Calculated properties

[LAK on r2SCAN geometries] rhombohedral InGaZnO4 (R3m) with Tl substituting for 25% of the In (3.1×10²¹ dopants per cm³), crystalline, separate Ga and Zn layers, periodic dopants (q = 0), undoped r2SCAN cell, w/o SOC (remark: not checked against measurements): energy shift of the top of the valence band on doping, with the cores of the host atoms lined up = 0.007 eV, unfolded spectral weight of the valence band maximum = 99 %, thallium character of the valence band edge = 0.4 %, change in CBM energy due to doping, with the host atom cores as reference = -0.277 eV, fraction of spectral weight preserved at the conduction band edge = 95 %, Tl contribution to the conduction band minimum = 16 %
[HSE06 on r2SCAN geometries] SiGe (F-43m) with P on 6.25% of the Ge sites (1.5×10²¹ cm⁻³), ordered alloy, periodic array of neutral dopants, at the undoped r2SCAN lattice, no spin-orbit coupling (remark: not checked against measurements): energy shift of the top of the valence band on doping, with the cores of the host atoms lined up = -0.113 eV, unfolded spectral weight of the valence band maximum = 97 %, phosphorus character of the valence band edge = 2.3 %, change in CBM energy due to doping, with the host atom cores as reference = -0.138 eV, fraction of spectral weight preserved at the conduction band edge = 97 %, P contribution to the conduction band minimum = 5.6 %
[r2SCAN] bulk SiGe (F-43m) in which 3.12% of the germanium sites are occupied by lead (impurity density 7.3×10²⁰ cm⁻³), ordered alloy, periodic array of neutral dopants, at the undoped r2SCAN lattice, no spin-orbit coupling (remark: not checked against measurements): energy shift of the top of the valence band on doping, with the cores of the host atoms lined up = 0.048 eV, unfolded spectral weight of the valence band maximum = 97 %, lead character of the valence band edge = 3.6 %, change in CBM energy due to doping, with the host atom cores as reference = 0.000 eV, fraction of spectral weight preserved at the conduction band edge = 98 %, Pb contribution to the conduction band minimum = 2.1 %
[HSE06 on r2SCAN geometries] Si (Fd-3m) with Bi on 1.85% of the Si sites (9.2×10²⁰ cm⁻³), periodic array of neutral dopants, at the undoped r2SCAN lattice, no spin-orbit coupling (remark: not checked against measurements): energy shift of the top of the valence band on doping, with the cores of the host atoms lined up = -0.016 eV, unfolded spectral weight of the valence band maximum = 98 %, bismuth character of the valence band edge = 4.9 %, change in CBM energy due to doping, with the host atom cores as reference = -0.106 eV, fraction of spectral weight preserved at the conduction band edge = 93 %, Bi contribution to the conduction band minimum = 5.5 %